Calculated properties

methylated amorphous SiO$_2$ with 2.8 × 10¹⁴ Si-CH$_3$/cm² and 1.4 × 10¹⁴ OH/cm² (SiOCH model), RuO4 adsorbed on a full inhibitor layer of methanesulfonic acid (bound by MeSO3H + OH* → CH3SO3* + H2O; 0.7 per nm²), 1.45 nm² cell by r2SCAN+rVV10 (remark: one patch of a glass that a learned potential made; the slab may have a lower form) => d$_{min}$(Ru_molecule–O_surface) 3.47 angstrom, height of the precursor's Ru relative to the undisturbed layer's topmost non-H atom -2.1 angstrom, Q$_{Bader}$(adsorbate) -0.04 e